Compound & Symmetry & System & Functional & Remark & Result & experimental value \\
\hline
Cd$_2$SrF$_6$ & No. 162 & - & LDA & - & static relative permittivity 8.8 & - \\
In$_4$SbP$_3$ & No. 8 & - & PBEsol & without LO-TO splitting & highest phonon wavenumber at q = 0 (without LO–TO splitting) 308 cm^-1 & - \\
SbInS$_3$ & No. 161 & - & PBEsol & - & static relative permittivity 35.6 & - \\
Pt$_7$Co & No. 225 & - & LDA & - & heat of formation -0.01 eV atom⁻¹ & - \\
ZnRhV & No. 129 & under biaxial strain of -3% in the (001) plane & LDA (VWN) & doubtful: the average over energy may be far from the value at the Fermi level itself, and can even change the other way & N(E) within ~0.2 eV of E$_F$ 0.798 states/eV per atom & - \\
AsSBr & No. 186 & - & DD-PBE0 & - & computed electronic band gap 1.83 eV & AsSBr (phase not stated): band gap = 2.5 eV (thermal gap from conductivity, conductivity versus temperature) \\
Sn$_2$MoHfS$_8$ & No. 12 & at 0.5 gigapascals & r2SCAN & - & lowest zone-center optical phonon frequency (negative if imaginary) -78.59 cm^-1 & - \\
PbPd$_7$ & No. 139 & - & GFN1-xTB (tight binding) & - & B$_0$ 143 GPa & - \\